1. La₂AgAu₆ in #164: r2SCAN lightness (L*) 79, color coordinate a* 0.00, yellowness (b*) 18, chroma in the CIE L*a*b* colour space 18
2. Y6PdP2Se3 in C2/m: r2SCAN position of the reflectivity dip 580 nm, minimum reflectance of the dip 19 %
3. Y2MgAg5 in I4/mmm: r2SCAN lightness (L*) 79, color coordinate a* 3, yellowness (b*) 1, chroma in the CIE L*a*b* colour space 3
4. Cs₂Zn₃PuF₁₂ in #12: r2SCAN+U average Bader volume of Cs 37.7 Å³, average Bader volume of Zn 8.6 Å³, average Bader volume of Pu 16.4 Å³, average Bader volume of F 15.4 Å³
5. Na₂NpCl₆ in #136: r2SCAN+rVV10 electron DOS mass mde 21 m_e, conduction-band effective DOS at 300 K 2.5e+21 cm^-3, separation between the lowest conduction band and the next one of the same spin 0.00 eV, separation between Ec↑ and Ec↓ 0.50 eV, mh* 18 m_e, m*_DOS,h 15 m_e
6. La2Rh2O7 in Fd-3m: r2SCAN (remark: metallic, and in good metals electrons carry most of the heat) ratio of bulk modulus to shear modulus 2.51, P-wave velocity VP 6.47 km s⁻¹, S-wave velocity VS 3.30 km s⁻¹, mean sound velocity vm 3.70 km s⁻¹, Debye temperature 468 K, minimum phonon thermal conductivity 1.3 W/mK
7. LaAu₆Ga₄ in #187: r2SCAN K0 114 GPa
8. In₃Te in #139: r2SCAN+rVV10 DOS at the Fermi level 0.32 per eV per atom
9. Mg2Ga6Sn in Imm2: r2SCAN energy width ΔE of the hyperbolic window 0.00 eV, absorptive part ε2 of the interband dielectric function averaged from 800 to 2500 nm 66
10. Ra₂SrPoO₆ in #148: r2SCAN E(VB) − E(VB−1) 0.00 eV
11. CsTlGeO4 in P21/m: HSE06 calculated direct band gap 2.81 eV, calculated energy gap including spin-orbit interaction 2.78 eV, calculated spin-orbit-corrected direct band-gap energy 2.82 eV
12. schmitterite (UTeO₅): r2SCAN+rVV10 electron effective mass m* (in-plane) 6.8 m_e, electron DOS mass mde 14 m_e, conduction-band effective DOS at 300 K 1.3e+21 cm^-3, gap to the next-higher conduction band 0.00 eV, mh* 3.0 m_e, hole effective mass parallel to the layers 2.4 m_e